DFT results

| formula | functional | ⟨V_Bader⟩(Zr) [Å^3] | ⟨V_Bader⟩(Ni) [Å^3] |
|---|---|---|---|
| D019 Ni3Zr | r²SCAN | 12.3 | 13.0 |